unsupported (111) nanosheet comprising 5 cationic layers of m-HfO₂ (P21/c), lateral cell dimensions optimized, as-cut areas used, no adsorbates; r2SCAN+rVV10 (remark: this method missed its lab check); Δd_1,2/d_bulk (cation layers counted from the surface, average of both surfaces): 0.7 %; Δd_2,3/d_bulk (cation layers counted from the surface, average of both surfaces): 1.4 %
Si (elemental silicon), N on a lattice site (N_{Si}), 0 charge state, C_3v configuration; RPBE at r2SCAN's lattice; N–Si separation averaged over 3 neighbours of the defect's nitrogen atom (64-site supercell, single-k-point sampling): 1.874 Å